Simulation summary

umbite (K$_{2}$ZrSi$_{3}$O$_{9}$·H$_{2}$O) by HSE06 → theoretical energy band gap 6.8 eV
Ti5FeRh6 in Immm by r²SCAN → Fermi-level DOS projected onto Ti 3d orbitals (per eV per Ti atom) 0.73, Fermi-level DOS projected onto Fe 3d orbitals (per eV per Fe atom) 0.53, Fermi-level DOS projected onto Rh 4d orbitals (per eV per Rh atom) 0.28